Simulation summary

At the HISS level, a V_Ga + 2H complex near the amorphous SiO2/amorphous InGaZnO4 interface (at a depth of 2.6 Å in amorphous InGaZnO4 from interface 1) (remark: one site in one model; includes a wider rearrangement of the stack; the same calculation in HSE06 missed its lab check) shows a thermodynamic transition level ε(+1/-1) relative to the valence band maximum of amorphous InGaZnO4 of 1.81 eV. At the HSE level, an O vacancy with added N near the interface of amorphous Al2O3 on amorphous InGaZnO4 (2.4 Å into the amorphous InGaZnO4 from interface 1) (remark: one site in one model; the glass itself may hold the carrier; a nearby site is lower; a lower state of another sort isn't counted; includes a wider rearrangement of the stack; this method missed its lab check) shows a thermodynamic transition level ε(+2/+1) relative to the valence band maximum of amorphous InGaZnO4 of 1.85 eV.